Computed values

Pd₇BiAs₂ (I4/mmm, tetragonal) by r²SCAN (remark: elastically unstable) -> ρ 10.8 g/cm³
HfNi4P2 (P42/mnm) by r²SCAN -> Re(ε) at 633 nm -2.1, Im(ε) at 633 nm 11
GaRhF₆ (R-3, rhombohedral) by r²SCAN + SOC -> spin splitting of the valence band 0.00 meV, k-linear spin-splitting coefficient of the valence band 0.00 eV Å, SOC-induced conduction-band spin splitting 0.00 meV, coefficient α of the linear-in-k spin splitting in the conduction band 0.00 eV Å
Ta₂Nb₉ (C2/m, monoclinic) by r²SCAN (remark: metallic, and in good metals electrons carry most of the heat) -> B/G 5.56, vl 4.71 km s⁻¹, shear-wave speed cs 1.80 km s⁻¹, average elastic wave velocity vm 2.04 km s⁻¹, θD 231 K, minimum phonon thermal conductivity 0.67 W/m·K
C22H18Cl2N2Pd (P-1) by r²SCAN+rVV10 -> C11 14.7 GPa, C12 5.5 GPa, C13 5.5 GPa, C22 25.7 GPa, C23 6.5 GPa, C33 31.4 GPa
Ti₂V₂In (I4/mmm, tetragonal) by r²SCAN -> In 5p orbital occupancy per atom 2.6, band center ε_5p − EF of occupied In states -2.84 eV
AgIn2Sn (P4/mmm) by r²SCAN -> ⟨V_Bader⟩(Ag) 20.6 Å³, ⟨V_Bader⟩(In) 23.1 Å³, ⟨V_Bader⟩(Sn) 27.5 Å³
MgCoZn (Imma, orthorhombic) by r²SCAN -> volume per atom 14 Å³/atom